DFT results

[r2SCAN+rVV10] Hg3Te2Br2 [I213, no. 199]: formation energy from the elements = -0.41 eV per atom
[r2SCAN+U] SrV2(AsO4)2F2 [P1]: formation energy from the elements = -2.36 eV per atom
[r2SCAN+rVV10] Y5Bi4Se [R-3m]: formation energy from the elements = -1.31 eV per atom
[hybrid DFT (HSE06)] thallium lanthanum fluoride (TlLaF4) [P4/mmm, no. 123]: formation energy from the elements = -3.48 eV per atom